DFT results

Q: What does r²SCAN give for substitutional In on the Si site at the 30° Shockley partial dislocation in Si in #227 (Burgers vector 1/6⟨112⟩, line along ⟨110⟩, glide plane (111), core structure: glide set, with its core atoms paired along the line, one defect per 15.4 Å of line)?
A: The distance from In to its nearest atom (at the core, charge -1) is 2.52 Å, the Löwdin charge of In (at the core, charge -1) is -0.05 e, the distance of its best site from the core's centre (charge -1) is 3.3 Å and the excess Voronoi volume of its best site in the clean core (charge -1) is 5.3 %.